Compound  Space group  Case  Method  Unit-cell edge length a [Å]  Unit-cell edge length b [Å]  Unit-cell parameter c [Å]  Mass density [g/cm³]  Average nearest-neighbour interatomic distance [Å]  Shortest Se–neighbor distance in the first coordination shell [Å]
orthorhombic MgZnSeTe  No. 25  +1% biaxial strain in the (001) plane  PBEsol  4.252  4.319  5.973  4.485  2.553  2.506